Within DFT (PBEsol), interstitial F at the coincidence interface of Al3Sc(111) with O-terminated α-quartz SiO2(0001) (one solute atom per 0.87 nm², matched at 3:4 surface cells, rotated by 30°, SiO2 strained by 1.7% and 1.7%) (remark: the same calculation in r2SCAN missed its lab check; an idealized interface, with no sites tried inside the SiO2; the partner has distorted; a lower structure may exist; on the faces it's nearly two separate defects; the conductor would break within itself first; the fracture surfaces are metastable; the bare oxygen-rich face may have a lower form) is found to have a Rice-Wang ΔW_sep per solute, solute retained on the cleaved Al3Sc surface (< 0 embrittling) of -0.07 eV.